Simulation summary

r2SCAN meta-GGA predicts that Re<sub>Hf</sub> in m-hafnia (spin magnetic moments of 1 and 0 μB in charge states -4 and -5, respectively) (remark: an unsure charge correction) has a mass-weighted displacement ΔQ between the charge states (-4/-5) of 2.22 amu^½ Å and a largest displacement of an atom between the charge states (-4/-5) of 0.12 Å.